| crystal | space group | method | result |
|---|---|---|---|
| rhombohedral CrNaSe<sub>2</sub> | R-3m | the RPA on formation and cohesion (on r²SCAN's orbitals) | E<sub>f</sub> (RPA) -1.05 eV atom⁻¹; atomisation energy per atom within the random phase approximation (RPA) 3.40 eV atom⁻¹ |
| tetragonal BeMgTe<sub>2</sub> | I-42d | the RPA on formation and cohesion (on r²SCAN's orbitals) | E<sub>f</sub> (RPA) -0.80 eV atom⁻¹; atomisation energy per atom within the random phase approximation (RPA) 3.04 eV atom⁻¹ |
| rhombohedral C<sub>3</sub>Cl<sub>2</sub>O<sub>6</sub> | R-3c | the RPA on formation and cohesion (on r²SCAN's orbitals) | E<sub>f</sub> (RPA) -1.13 eV atom⁻¹; atomisation energy per atom within the random phase approximation (RPA) 4.62 eV atom⁻¹ |
| trigonal Ir<sub>2</sub>LaO<sub>6</sub> | P-31m | the RPA on formation and cohesion (on r²SCAN's orbitals) | E<sub>f</sub> (RPA) -1.50 eV atom⁻¹ |